TaS2, sheet by DFT-LDA => work function 5.30 eV